## rock-salt SnSb (space group Fm-3m), (110) surface, 4.3 Å film
PBEsol results
surface energy: 0.39 J/m²

## titania(B) (space group C2/m), (100) surface, 11.6 Å slab
PBE+U results
remark: doubtful: it includes the strain energy of another functional's geometry
surface energy: 1.26 J/m²
lab value: TiO2 (rutile, P42/mnm): mean surface energy 2.2 J/m² (surface enthalpy)

## perovskite calcium ruthenium trioxide, (100) surface, 5.5 Å slab
SevenNet-0 (machine-learned potential) results
surface energy: 0.95 J/m²

## NaLiCl2 (space group P4/mmm), (110) surface, 5.4 Å slab
PBEsol results
surface energy: 0.14 J/m²

## Zn3S2Se (space group Imm2), (010) surface, 11.6 Å slab
optB88-vdW results
remark: doubtful: it includes the strain energy of another functional's geometry
surface energy: 0.64 J/m²

## L12 Pt3Ni (space group Pm-3m), (111) surface, 9.0 Å slab
LDA results
remark: not the ground state; doubtful: it includes the strain energy of another functional's geometry
surface energy: 2.41 J/m²

## PbGe (space group F-43m), (110) surface, 6.8 Å slab
PBE results
surface energy: 0.45 J/m²

## Hg2STe (space group R3m), (11-20) surface, 6.6 Å slab
PBEsol results
surface energy: 0.17 J/m²